DFT results

Formula & Space group & Case & Theory & Remark & Initial-state Y 3d binding-energy shift from the perfect crystal (one atom 4.0 Å from the defect's centre) [eV] & Initial-state Y 3d binding-energy shift from the perfect crystal (one atom 4.7 Å from the defect's centre) [eV] & Initial-state Y 3d binding-energy shift from the perfect crystal (one atom 4.9 Å from the defect's centre) [eV] & Initial-state Y 3d binding-energy shift from the perfect crystal (one atom 6.0 Å from the defect's centre) [eV] \\
\hline
cubic Y2O3 & Ia-3 & Ca on Y's site next to Ge on Y's site, charge 0, on the Y site with 6 O at 2.25 to 2.33 Å & DFT-r2SCAN & such values missed their lab check, which had only other elements & -0.06 & -0.09 & -0.19 & 0.35 \\